DFT results

Compound, Space group, System, Method, Remark, Result
BaSrCdPBi, "Cmc21, #36", "(100) face, 4.6 Å thick", vdW-DF-cx, -, electron affinity 2.39 eV
CaSc2MoO6, "R3, #146", "neutral Sc on the Mo site (Sc_{Mo}), 40-atom supercell, elemental reference states", DFT-r2SCAN, -, defect formation energy -5.81 eV
InAl3PAs3, P3m1, "(11-20) surface, 4.0 Å film", DFT-PBEsol, -, surface energy 0.59 J/m2
Ti5Ni7, P-3m1, "(10-10) surface, 12.4 Å film", r2SCAN+rVV10, -, work function 4.23 eV
MgSn3O4, -, "neutral Mg vacancy defect (Vac_{Mg}) in a sheet, 32-site supercell", DFT-PBEsol, doubtful, ionization energy 5.10 eV
BaSrNCl, R3m, "(11-20) surface, 15.7 Å film", DFT-r2SCAN, -, electron affinity 1.07 eV
Mg2Cd3SSe4, "Cm, #8", -, DFT-r2SCAN, -, volume 27.1 Å³/atom
WMn2Si, "Fm-3m, #225", -, HISS, -, density of states within about 0.4 eV of the Fermi level 0.133 states/eV per atom
RuCoNi, "C2/m, #12", "(100) face, 10.5 Å thick", DFT-HSE06, doubtful: it includes the strain energy of another functional's geometry, surface energy 1.84 J/m2
CaWO4, I41/a, "Zr substituting for Ca, 25% Zr", r2SCAN+rVV10, "doubtful: the moment doesn't fit the electron count, so bands are partly filled on this k-mesh", net spin moment of the cell 1.259 μB; largest spin moment on one atom 0.807 μB
AgF2, Pbcn, "(010) surface, 10.6 Å film", PET-MAD-S 1.6 (machine-learned potential), -, surface energy 0.93 J/m2
CsRb2Au3As2, C2/m, -, DFT-r2SCAN, -, onset of strong absorption (10 per μm) 2.081 eV; reflectance at 589 nm 36.00 %; refractive index at 589 nm 3.922; extinction coefficient at 589 nm 0.535; refractive index at 193 nm 1.361; extinction coefficient at 193 nm 1.135